Simulation summary

At the r2SCAN+D3(BJ) level, a two-dimensional structure of Se2 Ti1 (bilayer, parallel stacking, Se above subsurface Se) shows a work function Φ of 5.4 eV.
At the PBE level, Co3 Mo2 Pt3 in P4̄m2 shows a crystallographic density D_x of 14.44 g/cm3, an average nearest-neighbor distance of 2.649 Å, a lattice parameter along the a axis of 3.793 Å, a unit-cell parameter c of 7.624 Å and an average bond length from Mo to its 12 closest atoms of 2.687 Å.
At the GW (G0W0@PBE) level, Al1 Ga1 In1 O6 Sc1 in R3 (superlattice period 1 + 1) shows a calculated electronic band gap of 5.2 eV.
At the MACE-MPA-0 (machine-learned potential) level, ordered Ta₀.₅Nb₀.₅N in Pmm2 (superlattice period 2 + 2) shows a heat of formation of -1.0 eV per atom.
According to PBE+D3(BJ), a sheet of InSe has a heat of formation of -0.4 eV per atom.
At the PBEsol level, MgCdSi2As2P2 in C2 (1 + 1 superlattice) shows an average electron effective mass of 0.45 mₑ.
At the HSEsol level, a two-dimensional structure of Bi2 Te3 (2L, θ = 180°, Te atop Te) shows a calculated smallest valence-to-conduction band gap at the same k-point of 1.325 eV.
At the rev-vdW-DF2 level, HfZrTaNbSe8 in Pm (2 + 2 superlattice) shows a mean atomic volume of 23 Å³/atom.
According to SevenNet-l3i5 (machine-learned potential), Al1 Ga1 In2 O6 in R3 (superlattice period 1 + 1) has a heat of formation of -1.9 eV per atom.
At the PBEsol level, ordered MgTe₀.₅Se₀.₅ in P4/mmm (superlattice period 3 + 3) shows a heat of formation of -1.1 eV per atom.
At the optB88-vdW level, a two-dimensional structure of Se1 Te1 W1 shows a calculated smallest valence-to-conduction band gap at the same k-point of 1.320 eV.
According to HSE06@PBE, RbNaH2O2 in Pm has a calculated electronic band gap of 4.3 eV.